compound & space group & method & ρ [g/cm3] & decomposition energy (negative if stable) [meV atom⁻¹] & cohesive energy (E$_{coh}$) [eV atom⁻¹] \\
\hline
UTlOBr$_{4}$ & C2/m, no. 12 & r²SCAN+rVV10 & 6.20 & -42 & 4.22 \\